At the RPBE on rescaled PBEsol geometries level, a freestanding 0.4-nm-thick (0001)-oriented thin film of hexagonal Co (P6_3/mmc) (2 monolayers) (remark: not checked against measurements) shows an energy ΔE above the bulk crystalline phase (T = 0 K) of 0.627 eV/atom and an effective surface energy γ_eff at 0 K (excess energy per nominal area) of 1.84 J m-2.
According to PBEsol + Boltzmann transport with a constant mean free path, orthorhombic LuZn3 (Pnma) (geometry optimized at the r²SCAN level, axis convention b < a < c) (remark: the same calculation in r2SCAN missed its lab check) has an effective carrier density derived from the magnitude of the averaged Hall coefficient at 295 K of 2.21 ×10²² cm⁻³ and a Hall mobility per nm of mean free path at 295 K of 1.74 cm²/(V s).
According to B2GP-PLYP-D3(BJ)//ωB97X-D3(BJ), gaseous SnFI (name: fluoroiodotin) (remark: not checked against measurements; probably a little low, as the bonds to iodine come out too short) has a vertical electron affinity EA_v of 1.26 eV and a vertical electron detachment energy of the anion of 1.56 eV.
According to harmonic transition-state theory on rev-vdW-DF2, the reaction CO2* → CO* + O* on Si-terminated NbSi2(10-12) (remark: this method missed its lab check on barriers) has a log₁₀ of the surface reaction probability per collision from the gas phase at 300 °C of -0.2.
According to r²SCAN+rVV10, single Re atom on freestanding pristine monolayer SnS2 in the 1T phase (remark: not checked against measurements; a trap on the path costs more to leave) has a barrier to cross the sheet from its landing position of 1.48 eV.
At the a collision-limit estimate on r²SCAN-D4//PBE0-D3(BJ) with Lindemann falloff level, the gas-phase reaction WOI2 → WOI + I (remark: not checked against measurements) shows a lg(k_upper / s⁻¹) at 300 °C, 100 Pa of N2 of -16.2.
At the transition-state theory on ωB97M-V//r²SCAN+rVV10 level, the reaction N-H* + SiHCl3 → N-SiHCl2* + HCl on a-Si3N4 surface bearing 4.3 NH2 groups and 4.3 NH groups per nm² (A = 1.16 nm², P = 10 Pa) (remark: r2SCAN+rVV10 missed its lab check on sticking probabilities; includes a surface proton's move; its edge-sharing tetrahedra may be unusually reactive; one patch of a glass that a learned potential made; the slab has a lower form) shows an Arrhenius activation energy for reaction from the adsorbed state (250 °C) of 0.53 eV and a decadic logarithm of the rate coefficient in s⁻¹ for reaction out of the adsorbed state at 250 °C of 7.6.
According to r2SCAN meta-GGA, a freestanding [100]-oriented nanowire, 0.85 nm in diameter, of tetragonal TiAl (P4/mmm) (indices of the four-atom cell, 14 atoms per repeat, as Al7Ti7) (remark: this method missed its lab check on elements' work functions; magnetic here, unlike the bulk, perhaps spuriously) has a work function of 3.67 eV.
At the rev-vdW-DF2 level, MoHCp adsorbed on Mo(110) (remark: this method missed its lab check) shows a formation energy referenced to solid Mo and gas-phase CH4 and H2 of 3.90 eV.
According to r2SCAN meta-GGA, an excess hydrogen atom in a-Ni50Zr50 (mean over cells, at the highest saddle of the easiest endless path) (remark: a learned potential made the glass) has a distance from H to the nearest host atom of 1.72 Å and a coordination number of H of 3.3.
At the LC-ωPBE-D3(BJ)/SMD//B3LYP-D4 with no outer waters and a literature proton hydration energy level, the formation of neutral [Ag(C2H2N3)(H2O)] plus H2O and H⁺ from the [Ag(C2H3N3)(H2O)2]⁺ cation in water (ligand, in any protonation state: 1,2,4-triazole) (remark: the same calculation in ωB97M-V/SMD missed its lab check; the method's mean absolute error on like measurements is 4.1 log units) shows a pKa value at 25 °C of 9.7.
According to r²SCAN+rVV10, the reaction P=O + H2O → P(OH)-OH of one molecule with one P=O bond in borophosphosilicate glass with three B and two P to 14 Si (modelled as Si28B6P4O75) (at one 1.45 Å bond picked as typical, with the attacked P bonded to O at 1.45, O at 1.57, O at 1.57 and O at 1.58 Å, and the double bond's O to P at 1.45 Å, the 2nd of 2 such, in the product) (remark: the glass is a bond-switching model) has a Bader effective charge of the P being attacked of 3.77 e, an atoms-in-molecules (AIM) charge of the double bond's oxygen of -1.38 e, a net atomic charge of the molecule's O from Bader analysis of -1.37 e and a q_Bader(transferred H) of 0.66 e.
At the r2SCAN meta-GGA level, an extra Mo atom in amorphous AlN (charge +1, Fermi level at mid-gap, mean over cells' lowest sites) (remark: not checked against measurements; a learned potential made the glass) shows an E_sol vs. bulk Mo of 3.32 eV and a solution energy (atomic Mo reference) of -2.30 eV.
According to optB86b-vdW on r²SCAN geometries, Cu diffusion via vacancies in cubic ZrC (Fm-3m) (Zr-substitutional, in a pair with V_Zr, rich limits at Δμi = 0 or zero vacancy formation energy, whichever is reached first, without other compounds) (remark: the same calculation in r2SCAN missed its lab check; a lower path may be missing; diffusion in real samples may be far faster) has a Zr-rich activation energy for diffusion via equilibrium vacancies of 8.53 eV and a C-rich activation energy for diffusion via equilibrium vacancies of 7.35 eV.
According to HISS, an O vacancy in amorphous In-Ga-Zn oxide (In:Ga:Zn = 3:2:1) (174-atom sample no. 6) (remark: a learned potential made the glass; not checked against measurements) has an energy separation EC − ET for the +2/0 transition between the lowest-energy sites of the two charge states of -0.07 eV.
According to r²SCAN+rVV10//rev-vdW-DF2, the reaction Al(MeCp)I* → Al(MeCp)* + I* on Al/Sc-terminated Al3Sc(111) (remark: the same calculation in rev-vdW-DF2 missed its lab check; an adsorbate has partly split) has a forward activation barrier from the adsorbed reactant of 0.05 eV.